Computed values

Compound & Space group & Method & Result \\
\hline
MgRu5Al6 & Immm, no. 71 & DFT (r2SCAN) & electrons per atom (filled shells, Ru 4d) 7.7; band centre from the Fermi level (filled shells, Ru 4d) -2.21 eV; electrons per atom (filled shells, Al 3p) 2.1; band centre from the Fermi level (filled shells, Al 3p) -3.82 eV \\
PrDyYb2S6 & P21/m, no. 11 & r2SCAN+rVV10 & electrons per atom (filled shells, Pr 5d) 1.8; electrons per atom (filled shells, Dy 5d) 1.8; electrons per atom (filled shells, Yb 5d) 1.9; electrons per atom (filled shells, Yb 4f) 13.3; band centre from the Fermi level (filled shells, Yb 4f) -1.63 eV; electrons per atom (filled shells, S 3p) 4.7 \\